Formula & Space group & Case & Method & Remark & Result \\
\hline
Ti$_8$Ta$_6$Al & R-3 & - & DFT-PBEsol & - & density of states within about 0.4 eV of the Fermi energy 1.238 states/eV per atom; VRH shear modulus G 37.55 GPa; Young's modulus E in the Hill approximation 103.7 GPa; single-crystal elastic constant C11 203.1 GPa; single-crystal elastic constant C12 116.0 GPa; single-crystal elastic constant C13 120.9 GPa \\
ScBi$_3$O$_6$ & P2$_1$/c & - & DFT (r2SCAN) & - & CBM effective mass 0.54 m_e \\
LaYGeSe & R3m & (11-20) surface plane, 8.4-Å-thick slab & hybrid DFT (HSE06) & doubtful: the gap is so narrow that the bands may be crossed or inverted & calculated direct gap E$_g$,dir 0.349 eV \\
Ca$_6$Sn$_2$NS & Fm-3m & $\mathrm{Al_{Sn}}$ defect, sublattice concentration 1/8 & DFT (r2SCAN) & doubtful & substitution energy 2.00 eV \\
ordered In$_{0.125}$Ga$_{0.625}$Al$_{0.25}$P & Pm & $\mathrm{In_{Ga}}$ (q = 0) defect (site 4 of 5), 32-atom host supercell & DFT (r2SCAN) & - & average outward movement of the atoms coordinating the defect site 0.122 Å; largest host-atom relaxation distance 0.143 Å \\
Hf2FeCu & Fm-3m & (110) surface, 4.5 Å film & DFT-PBEsol & - & magnetic moment per atom 0.00 μB/atom \\
Sb$_6$SeTe$_8$ & C2/m & - & rVV10 & - & heat of formation -0.14 eV atom⁻¹ \\
A15 niobium stannide & - & $\mathrm{Be_{Sn}}$ defect, sublattice concentration 1/8 & MS-B86bl & - & density of states within about 0.4 eV of the Fermi energy 1.127 states/eV per atom \\